First-principles data

compound & symmetry & theory & electron effective mass m$_e$* along the a direction [mₑ] & conduction-band effective mass along b [mₑ] & effective mass of electrons along the ab-plane normal [mₑ] \\
\hline
K3Bi2InS6 & C2/m & r2SCAN+rVV10 & 0.24 & 0.24 & 9.5 \\